DFT results

Compound & Space group & Case & Theory & Remark & Result \\
\hline
amorphous InGaZnO4 & - & O atom (bonded to 1 In, 2 Ga and 1 Zn; 3.14 Å from the defect) at an O vacancy (charge 0; the missing O was bonded to 1 In, 1 Ga and 1 Zn; nearest metals Zn at 1.7 Å, Ga at 1.7 Å, In at 2.5 Å, Ga at 2.6 Å and In at 2.9 Å) & r2SCAN & such values missed their lab check; a learned potential made the glass; includes a lasting rearrangement of the glass & ¹⁷O quadrupolar coupling constant C_Q 3.13 MHz; ηQ 0.70 \\
Si-decorated (11-23)[1-100] symmetric tilt grain boundary in hcp Ru & - & on Ru sites, solute coverage 3.63 atoms/nm² & r2SCAN + Landauer transport & this method missed its lab check on pure metals' clean boundaries; the solute changed the boundary's structure; may not be converged & change in specific resistance relative to the clean grain boundary 0.169 fΩ m²; specific resistance (resistance × area) 0.819 fΩ m²; 1 − T̄ (T̄ = mean electron transmission probability) 58.8 %; Landauer conductance per unit cross-sectional area 0.7178 ×10¹⁵ S/m² \\
α-cristobalite SiO2(101) at a hydroxyl coverage of 4.9 nm⁻² (one OH per silanol Si) & - & reaction O-WF5* + H → O-WF4* + HF (ligand's removal by a hydrogen atom; following O-H* + WF6 → O-WF5* + HF; the grafted W is bonded to one O of the surface), in-plane supercell area of 1.63 nm² & r2SCAN+rVV10 & charges from the smooth valence density & atoms-in-molecules (Bader) charge on the reacting tungsten in the activated complex 3.27 e; atoms-in-molecules (Bader) charge on the reacting fluorine in the activated complex -0.62 e; atoms-in-molecules (Bader) charge on the reacting hydrogen in the activated complex 0.19 e \\
adsorbate-free Mo(110) & - & C atom (bonded to 3 H and C) of intact adsorbed BuNH2, adsorbate coverage of 0.89 per nm² & r2SCAN ΔSCF on r2SCAN+rVV10 geometries & its lab check passed, but had no case like this; the hole is probably overscreened in this small cell & C 1s core-level binding energy relative to EF (calibrated against one experimental peak) 284.96 eV \\
initially bare Al(100), after adsorbing 18.9 H per nm² & - & 1.27 nm² cell & RPBE//r2SCAN+rVV10 & r2SCAN+rVV10 missed its lab check on level shifts & Φ 4.09 eV; Δφ vs. the unmodified surface -0.15 eV \\
corundum-type gallia & - & Bi atom occupying a Ga lattice site & r2SCAN & - & Bader charge of the Bi atom in charge state +2 2.63 e; Bader charge of the Bi atom in charge state +1 2.25 e; Bader charge of the Bi atom in charge state 0 1.99 e \\
amorphous InGaZnO_x (In/Ga/Zn molar ratio 1/3/6) & - & O atom (bonded to 1 In and 2 Zn; to 1 In and 3 Zn without the defect; 3.48 Å from the defect) at an O vacancy holding two H (charge +2; as one H on metal and a hydroxyl; the missing O was bonded to 1 In, 1 Ga and 2 Zn; nearest metals Ga at 1.9 Å, Zn at 2.0 Å, Zn at 2.2 Å, In at 3.1 Å and Ga at 3.5 Å) & r2SCAN & not checked against measurements; a learned potential made the glass; without the cell's charged background, about 0.2 eV higher per unit of positive charge; with the core hole its sign may differ & initial-state contribution to the O 1s binding energy shift from the average over O atoms in the defect-free film 0.53 eV; O 1s binding energy shift in the initial-state approximation, relative to the same atom without the defect 0.06 eV \\
bulk Ge (Fd-3m) containing As_Ge defects at a site fraction of 1.85% (8.1×10²⁰ cm⁻³) & - & neutral dopants arranged periodically, fixed undoped r2SCAN cell, without spin-orbit interaction, Ec evaluated at L & TASK on r2SCAN geometries & not checked against measurements & EF − EC (rigid-band approximation, undoped host at the same electron concentration) 0.458 eV; Fermi-level density of states N(EF) for the same number of electrons in rigid host bands 3.9e+21 per eV per cm³ \\
gas-phase dissociation AlMe2(OSiMe3) → AlMe2 + OSiMe3 & - & - & r2SCAN-D4//ωB97X-D3(BJ) & not checked against measurements & 0 K bond dissociation energy 5.60 eV \\
Sn–O bond cleavage in Sn(OH)3-OSn(OH)3 (a cluster model of SnO2) by H2PO4⁻ in aqueous solution & - & explicit solvation by 3 further H2O, 1 mol dm⁻³ etchant, mechanism in which the metal first coordinates the new ligand & r2SCAN-D4/SMD//B3LYP-D4 & this method missed its lab check; includes the metal's uptake of water; the metal may hold too few waters; forms with a further bridge, which can be much lower, were left out & free energy of the pre-reaction complex with respect to the isolated reactants at 25 °C -66.9 kJ mol⁻¹; Gibbs free energy of the first transition state (Sn-O bond formation) relative to the separated reactants at 25 °C -59.9 kJ mol⁻¹; relative free energy of the pre-cleavage intermediate carrying a new non-aqua ligand on the metal (25 °C, sum of isolated reactants set to zero) -116.9 kJ mol⁻¹; Gibbs energy of the Sn–O cleavage transition state (TS2) at 25 °C measured from the reactants at infinite separation -77.3 kJ mol⁻¹; Gibbs free energy of the product complex relative to the separated reactants at 25 °C -83.6 kJ mol⁻¹ \\
Si(111) whose top-layer Si atoms each carry one Cl & - & removal of one surface atom as SiCl(g), surface area of 1.15 nm² per cell & RPBE//r2SCAN+rVV10 & not checked against measurements; an upper bound & E_removal (easiest site found, any ligands from the surface) 4.87 eV \\
polar orthorhombic (Pca21) ZrO2 with Gd on 6.25% of the cation sites and Ta on 6.25% of the cation sites & - & stress-free, one quasi-random Zr28Gd2Ta2O64 cell, single domain, axis 1 the long one and 3 along the polarization as counted from fluorite & r2SCAN+rVV10 & - & piezoelectric tensor component e33 at fixed internal coordinates 0.66 C/m2; internal-strain contribution to the piezoelectric constant e33 -2.42 C/m2; elastic constant C33 without internal-strain relaxation 421 GPa \\
gas-phase ion-pair formation e⁻ + TiCp2Me → TiCp2⁺ + CH3⁻ + e⁻ & - & - & r2SCAN-D4//ωB97X-D3(BJ) & not checked against measurements & Eth (thermochemical, 0 K) 7.92 eV \\
cyclo[C(CH3)CH2CH2CH2CH]* on Ir(111) & - & - & detailed balance with unit sticking on r2SCAN+rVV10//rev-vdW-DF2 & the same calculation in rev-vdW-DF2 missed its lab check on binding energies & log10 k_des (s⁻¹) at 200 °C 0.1; log10 k_des (s⁻¹) at 300 °C 3.3; log10 k_des (s⁻¹) at 400 °C 5.6 \\
amorphous InGaZnO_x (In/Ga/Zn molar ratio 3/1/2) & - & O atom (bonded to 3 In at 1.99 to 2.19 Å), quenched sample no. 4, free of defects & r2SCAN with semicore states & such values missed their lab check; a learned potential made the glass & ¹⁷O quadrupolar coupling constant C_Q -5.13 MHz \\
W(CO)6 adsorbed on bare Rh(111) & - & coverage 1.01 per nm², intact & r2SCAN+rVV10 & this method missed its lab check; at best metastable, as a reacted form is lower in r2SCAN+rVV10 & adsorption energy (negative if bound) -0.64 eV \\
Al2Ca & Fd-3m & stoichiometric crystal & r2SCAN + transition-state theory with r2SCAN vibrations & this method missed its lab check on diffusion in compounds; a lower path may exist & Ea(Df.u., 300 °C) for net transport of whole formula units, non-tracer 2.16 eV; log10 of the mass-transport (not tracer) diffusion coefficient of whole formula units in cm²/s at 100 °C -30.7; log10 of the mass-transport (not tracer) diffusion coefficient of whole formula units in cm²/s at 300 °C -20.5; log10 of the mass-transport (not tracer) diffusion coefficient of whole formula units in cm²/s at 400 °C -17.7; pre-exponential term in the Arrhenius fit of the net-transport diffusivity of entire formula units (not a tracer diffusivity) 0.03 cm²/s; activation volume describing the pressure dependence of the net-transport, non-tracer diffusivity of entire formula units 1.50 atomic volumes \\
nickel monoaluminide & Pm-3m, #221 & bound Br–vacancy pair, with the vacancy on the Ni site,, Br with 8 Al and 6 Ni neighbors, incl. vacancy formation, μ_Br from HBr with H2 released, μ_Ni from pure Ni & RPBE on rescaled r2SCAN geometries & not checked against measurements & E_sol (no ZPE) 5.25 eV; ΔE_sol (with r2SCAN ZPE correction) 5.25 eV \\
Mg2Tl & P-62m, #189 & cell and coordinates from the r²SCAN meta-GGA & r2SCAN+SOC + Boltzmann transport with a constant relaxation time & the same calculation in r2SCAN missed its lab check on Hall coefficients for a constant mean free path; a component's sign depends on the scattering that is assumed & ordinary RH (B ∥ a, B → 0, 295 K) 0.538 ×10⁻¹⁰ m³/C; low-field ordinary Hall coeff. (295 K, B ∥ c, n-type negative) -1.72 ×10⁻¹⁰ m³/C; ordinary Hall coefficient R0 in the weak-field limit at 295 K, averaged over directions (negative for electron-like carriers) -0.215 ×10⁻¹⁰ m³/C \\
SiClF3* → SiF3* + Cl* on Ni/Si-terminated NiSi(111) & - & - & harmonic transition-state theory on RPBE//rev-vdW-DF2 & the reactant is unbound in this method, so this means little & log₁₀ of the forward rate constant kf (s⁻¹) at 200 °C 4.8; log₁₀ of the forward rate constant kf (s⁻¹) at 300 °C 6.0; log₁₀ of the forward rate constant kf (s⁻¹) at 400 °C 6.9 \\
bond cleavage in Mo(NH)I* yielding MoNI* and H* on the Mo/N-terminated (001) facet of β-phase Mo2N & - & - & RPBE//rev-vdW-DF2 & this method puts whole depositions too far uphill; the program warned about an electronic state & reaction energy E_rxn, non-interacting separate adsorbates -0.06 eV \\
amorphous Ta2O5 & - & reaction Ta-O + HF → Ta-F + H-O of one molecule with one Ta-O bond, at one 2.06 Å bond picked for a low transition state, with the attacked Ta bonded to 5 O, and the leaving O to 2 Ta at an angle of 139° to the bond & PBE0-D3(BJ) on r2SCAN+rVV10 geometries & barely checked against measurements; a learned potential made the glass; other bonds change too; probably about 0.2 eV too low, to judge by coupled cluster on molecules; the search is unsure in glasses with a metal; includes the molecule's move from another atom, where it may react more easily; next to no barrier is left with zero-point energy; the attacked bond doesn't fully break & Ea (from the molecule's lowest state next to the bond) 0.04 eV \\
gas-phase reaction SiH3(NEt2) → SiH(NEt2) + H2 & - & - & transition-state theory on PBE0-D3(BJ) & not checked against measurements & lg(k∞/s⁻¹) at T = 200 °C -13.4; lg(k∞/s⁻¹) at T = 300 °C -8.7; lg(k∞/s⁻¹) at T = 400 °C -5.4 \\
clean Si(001)-2×1, with one Ga atom in the nearest like top site that isn't bonded to the site & - & reaction PH3(g) → PH2* + H* (dissociative adsorption) at the two atoms of one dimer (bare Si and bare Si), 2.36 nm² cell & rev-vdW-DF2//r2SCAN+rVV10 & not checked against measurements; the adsorbed state is at another site & pre-reaction adsorption energy, negative when bound -1.14 eV \\